| Crystal | Case | Functional | Remark | Result |
|---|---|---|---|---|
| Rh_5 cluster on the clean m-WO3(001) surface | lowest-energy 2D structure, lying flat | r2SCAN+rVV10 | may include a change of the surface itself; the flat form isn't level | shortest Rh-Rh distance in the cluster 2.32 Å; distance to the nearest surface O atom 2.09 Å; Σq_Bader over the cluster atoms 1.63 e; net Hirshfeld spin moment of the cluster 4.7 μB; cluster/support interaction energy with the isolated cluster kept at its adsorbed geometry (positive for attraction) 5.98 eV |
| Rh_3 supported on α-cristobalite SiO2(101) at a surface NH2 coverage of 4.9 nm⁻² | lowest-energy 2D structure, lying flat | r2SCAN+rVV10 | may include a change of the surface itself; the surface is metastable, as it has a lower form | shortest Rh-Rh distance in the cluster 2.38 Å; distance to the nearest surface N atom 2.17 Å; Σq_Bader over the cluster atoms -0.15 e; net Hirshfeld spin moment of the cluster 3.0 μB; cluster/support interaction energy with the isolated cluster kept at its adsorbed geometry (positive for attraction) 2.35 eV |